Simulation summary

## Al2Y3 (space group #127), neutral Al-site vacancy, 30-atom supercell, Y-rich conditions
PET-OMat-S (machine-learned potential) results
defect formation energy: 0.8 eV